DFT results

Formula, Space group, Method, Remark, Energy of mixing from In2GaAs3 and In2AlAs3 in the Imm2 structure [meV/atom]
monoclinic In₄AlGaAs₆, "Cm, monoclinic", B3LYP, doubtful: it includes the strain energy of another functional's geometry, 0.521